tetragonal Hf2CuAs4 (P-4m2, #115)
functional: r²SCAN
lattice constant a: 3.742 Å
lattice constant c: 9.112 Å

hexagonal Sb2Te, Rh_Sb (site 1 of 3), 1 out of 24
functional: r2SCAN+D3(BJ)-ATM
density of states within about 0.4 eV of the Fermi level: 0.285 states/eV per atom

Bi2Sb2SeTe5 (Cm), S substituting for Te (site 3 of 5), 1 in 15
functional: PBE0@PBE
computed widest gap near the Fermi level: 1.123 eV
computed gap between filled and empty levels: 1.123 eV

hexagonal SiBi3O7 (P63, #173), neutral V_O (1-fold site), 44 atoms per supercell
functional: HSE
density of states within about 0.4 eV of the Fermi level: 0.270 states/eV per atom

orthorhombic Ga5AlP2As4 (Pmm2, #25), neutral As_Ga (site 4 of 5), 24-atom host supercell, chemical potentials taken from the elemental phases
functional: r2SCAN+D3(BJ)-ATM
formation energy: 2.59 eV

triclinic Au3Te6Br2Cl (P1, #1)
functional: HSE06+D3(BJ)
remark: doubtful: it includes the strain energy of another functional's geometry
energy of mixing from AuTe2Cl and AuTe2Br in the Cm structure: 1.725 meV/atom

tetragonal Zn3Al (I4/mmm, #139), In_Al, 1 out of 8
functional: HISS
density of states within about 0.4 eV of the Fermi level: 0.277 states/eV per atom

tetragonal TaRh2Al (I4/mmm, #139), neutral Al_Rh, 32 atoms per supercell
functional: r²SCAN
mean outward shift of the defect site's first shell of neighbours: 0.009 Å
largest shift of a host atom: 0.084 Å